{"compound": "Sn4Ag4Ce3", "space_group": "Immm", "method": "r2SCAN", "E_form [eV atom⁻¹]": -0.57}
{"compound": "Sb3AsTe3 (0001)", "space_group": "R-3m", "method": "r²SCAN+rVV10", "E_surf [J m⁻²]": 0.17}
{"compound": "Sn5Se7", "space_group": "C2/m", "method": "r2SCAN", "magnetic moment per atom [μB/atom]": 0.00}
{"compound": "ordered Mg0.5Cd0.5O", "space_group": "R-3m", "method": "HSE06", "magnetic moment per atom [μB/atom]": 0.00}
{"compound": "CoCu8Sr7O16", "space_group": "P1", "method": "r²SCAN+U", "magnetic moment per atom [μB/atom]": 0.00}
{"compound": "Cd3TeS2", "space_group": "Cmc21", "method": "r²SCAN+rVV10", "cell volume per atom [Å³/atom]": 27.9}
{"compound": "Ga27As25N2", "space_group": "P1", "method": "HSE06", "calculated band gap Eg [eV]": 0.80}
{"compound": "AgSc2S", "space_group": "Cmcm", "method": "r2SCAN", "magnetic moment per atom [μB/atom]": 0.00}